Calculated properties

Ti<sub>2</sub>RhAl (space group No. 139) by r2SCAN meta-GGA -> volume 15.3 Å³/atom
HgSbAs (space group No. 160) by r2SCAN+rVV10 -> unscreened plasma energy of free electrons 2.55 eV, least unscreened plasma energy over polarisations 2.39 eV, lowest plasmon 0.59 eV, interband onset 0.82 eV, width of clear window above plasmon 0.23 eV, sunlight absorbed by an opaque piece 56 %
K5NpO6 (space group C2/m) by r2SCAN shifted to the HSE06 gap with spin–orbit coupling -> onset of direct absorption at 1 per μm 3.44 eV, theoretical onset above band gap 0.43 eV, onset of direct absorption at 10 per μm 4.63 eV, direct absorption at 589 nm 0.00 per μm, efficiency of an ideal solar cell 0.5 μm thick by direct absorption 2.1 %
Tl3CeY2Se6 (space group C2/m) by r2SCAN+rVV10 -> energy of formation -1.59 eV/atom
NiSBr (space group No. 59) by r2SCAN+rVV10 -> net moment 0.00 μB/atom
C<sub>38</sub>H<sub>24</sub>Co<sub>2</sub>N<sub>6</sub>O<sub>10</sub> (space group No. 2) by r2SCAN+rVV10 -> electrons per atom (filled shells, C 2p) 2.5, band centre from the valence band top (filled shells, C 2p) -5.62 eV, electrons per atom (filled shells, O 2p) 4.7, band centre from the valence band top (filled shells, O 2p) -4.12 eV
TaCu<sub>2</sub>Zn (space group No. 123) by r2SCAN meta-GGA -> wavelength (dip in reflectance) 490 nm, reflectance (dip in reflectance) 34 %
CuInSiSe<sub>4</sub> (space group No. 82) by r2SCAN+rVV10 -> elastic constant (C16) -1.3 GPa